Computed values

Ga₂AlIn₃Cu₆O₁₂ (#162) / PBE+U (remark: doubtful: it includes the strain energy of another functional's geometry) / enthalpy of mixing ΔH_mix from the P3̄m1 end members Cu₂InGaO₄ and Cu₂InAlO₄ -0.362 meV atom⁻¹
GaAl₂In₃Cu₆O₁₂ (#162) / PBE+U (remark: doubtful: it includes the strain energy of another functional's geometry) / enthalpy of mixing ΔH_mix from the P3̄m1 end members Cu₂InGaO₄ and Cu₂InAlO₄ -0.151 meV atom⁻¹